DFT results

1. Y5CoRh4 (space group P4/mmm): r2SCAN meta-GGA reflectance (λ = 450 nm) 38 %, reflectance (λ = 550 nm) 43 %, reflectance (λ = 633 nm) 53 %, reflectance (λ = 650 nm) 54 %
2. IrAl3 (space group P63/mmc): r2SCAN meta-GGA reflectance (λ = 450 nm) 38 %, reflectance (λ = 550 nm) 38 %, reflectance (λ = 633 nm) 38 %, reflectance (λ = 650 nm) 38 %
3. Zr2RuIn (space group P2/m): r2SCAN meta-GGA reflectance (λ = 450 nm) 51 %, reflectance (λ = 550 nm) 55 %, reflectance (λ = 633 nm) 58 %, reflectance (λ = 650 nm) 58 %
4. DyNiAl (space group P-62m): r2SCAN meta-GGA reflectance (λ = 450 nm) 55 %, reflectance (λ = 550 nm) 54 %, reflectance (λ = 633 nm) 52 %, reflectance (λ = 650 nm) 51 %
5. LaPdAgIn (space group R3m): r2SCAN meta-GGA reflectance (λ = 450 nm) 38 %, reflectance (λ = 550 nm) 44 %, reflectance (λ = 633 nm) 52 %, reflectance (λ = 650 nm) 55 %
6. LaPdCuAl2 (space group P4/nmm): r2SCAN meta-GGA reflectance (λ = 450 nm) 52 %, reflectance (λ = 550 nm) 54 %, reflectance (λ = 633 nm) 55 %, reflectance (λ = 650 nm) 58 %
7. ZrSe (space group P63/mmc): r2SCAN meta-GGA reflectance (λ = 450 nm) 45 %, reflectance (λ = 550 nm) 50 %, reflectance (λ = 633 nm) 50 %, reflectance (λ = 650 nm) 51 %
8. Hf8C4N3 (space group C2/m): r2SCAN meta-GGA reflectance (λ = 450 nm) 36 %, reflectance (λ = 550 nm) 46 %, reflectance (λ = 633 nm) 49 %, reflectance (λ = 650 nm) 49 %
9. Mg2Rh5ZnB2 (space group P4/mbm): r2SCAN meta-GGA reflectance (λ = 450 nm) 47 %, reflectance (λ = 550 nm) 49 %, reflectance (λ = 633 nm) 50 %, reflectance (λ = 650 nm) 52 %
10. Ti4ZnGa5 (space group P4/m): r2SCAN meta-GGA reflectance (λ = 450 nm) 48 %, reflectance (λ = 550 nm) 49 %, reflectance (λ = 633 nm) 51 %, reflectance (λ = 650 nm) 51 %
11. Fe2RhIr (space group P4/mmm): r2SCAN meta-GGA reflectance (λ = 450 nm) 64 %, reflectance (λ = 550 nm) 68 %, reflectance (λ = 633 nm) 67 %, reflectance (λ = 650 nm) 66 %
12. RhIr2Zn3Ga3 (space group P-62m): r2SCAN meta-GGA reflectance (λ = 450 nm) 49 %, reflectance (λ = 550 nm) 48 %, reflectance (λ = 633 nm) 56 %, reflectance (λ = 650 nm) 58 %